compound & space group & case & method & result \\
\hline
Sr$_{2}$CuO$_{2}$I$_{2}$ & - & free-standing 2D crystal, under an in-plane biaxial strain of -1% & PBE+D3(BJ) & strain-induced change in total energy 2.040 meV per atom; average in-plane stress (tensile positive) -1.444 N/m \\
willemite-II Si$_{3}$N$_{4}$ & - & -4.5% biaxial strain in (110), no Poisson relaxation & GFN1-xTB (tight binding) & strain-induced change in total energy 73.61 meV per atom; ⟨σ$_{∥}$⟩ (tension positive) -27.52 GPa \\
Y$_{2}$ScAlN$_{4}$ & R3m & +4.5% [1$\bar{1}$00]/[11$\bar{2}$0] shear strain & DFT (PBEsol) & strain-induced change in total energy 8.036 meV per atom; τ 4.779 GPa \\
W$_{2}$S$_{3}$Se & - & free-standing 2D crystal, under an in-plane biaxial strain of +3% & Stillinger-Weber (force field) & strain-induced change in total energy 23.46 meV per atom; average in-plane stress (tensile positive) 4.035 N/m \\